Simulation summary

BH2F* → BH2* + F* on W(110) by rev-vdW-DF2 (remark: this method missed its lab check) → ETS − EIS, with the adsorbed reactant as initial state 0.50 eV, apparent activation barrier, referenced to the gas-phase reactant -1.70 eV
gas-phase dissociative electron attachment e⁻ + ZnMe(OEt) → ZnMe⁻ + OEt by ωB97M-V//ωB97X-D3(BJ) (remark: not checked against measurements; a structure keeps a stray imaginary mode) → thermochemical threshold at 0 K 2.86 eV
SiH2(NMe2)2 adsorbed on bare Mo(110), coverage 0.89 per nm², intact by r²SCAN+rVV10 → shortest bond from adsorbate Si to surface Mo 2.54 Å, shortest bond from adsorbate N to surface Mo 2.33 Å, shortest bond from adsorbate H to surface Mo 1.82 Å, largest adsorption-induced change in Si-H bond length 0.189 Å, largest adsorption-induced change in Si-N bond length 0.126 Å, largest adsorption-induced change in C-N bond length 0.028 Å
lone Ir atom on unsupported monolayer 1H-MoS2 with one S vacancy on the upper face, under 2% in-plane biaxial tension by RPBE on r²SCAN+rVV10 geometries (remark: not checked against measurements; from below, a trap on the path costs more to leave) → energy barrier for penetration through the sheet from above, measured from the landing site 3.38 eV, Ea for penetration of the sheet from below, from the landing site 1.36 eV
amorphous HfO2 film surface with an areal OH density of 6.7/nm², reaction C3H9OSi* + H2 → C3H10OSi + H* at a full inhibitor layer of (dimethylamino)trimethylsilane (bound by SiMe3(NMe2) + H* → SiC3H9* + C2H7N; 2.5 per nm²), 1.19 nm² cell, gas at 10 Pa by transition-state theory on optB88-vdW//r²SCAN+rVV10 (remark: r2SCAN+rVV10 missed its lab check on layers' densities and losses; one patch of a glass that a learned potential made) → lg(r_net / s⁻¹) per site, competing pathways excluded, T = 150 °C -18.1, lg(r_net / s⁻¹) per site, competing pathways excluded, T = 250 °C -13.9, lg(r_net / s⁻¹) per site, competing pathways excluded, T = 350 °C -11.3, lg(r_net / s⁻¹) per site, competing pathways excluded, T = 450 °C -9.5
InGaZnO4 in a low-density amorphous state at 5.24 g/cm³, Ga atom (bonded to 4 O; 3.01 Å from the defect) at interstitial H (charge -1; as H on metal; nearest metals In at 1.8 Å, In at 2.8 Å, Ga at 3.0 Å, Zn at 3.2 Å and In at 3.3 Å) by r2SCAN meta-GGA (remark: such values missed their lab check; a learned potential made the glass; usually not the lowest form at this charge; includes a lasting rearrangement of the glass) → C_Q(⁷¹Ga) -20.9 MHz, quadrupolar asymmetry parameter ηQ 0.51
the gas-phase reaction TiCl4(SMe2) → TiCl4 + Me2S by a collision-limit estimate on ωB97M(2)//PBE0-D3(BJ) (remark: not checked against measurements; at the collision or kT/h limit) → upper-bound log10 k(p→∞) at 300 °C, with k in s⁻¹ 13.1
hydroxylated ZrO2(-111) in the monoclinic phase, with 4.5 bridging OH/nm², reaction SiMe3(NMe2) → SiMe3* + NMe2* (SiMe3(NMe2) = (dimethylamino)trimethylsilane), 1.33 nm² cell by HSE06-D3(BJ)//r²SCAN+rVV10 (remark: r2SCAN+rVV10 missed its lab check on barriers; includes a rearrangement of the surface; the saddle may be that of another motion) → Ea from the adsorbed state 1.31 eV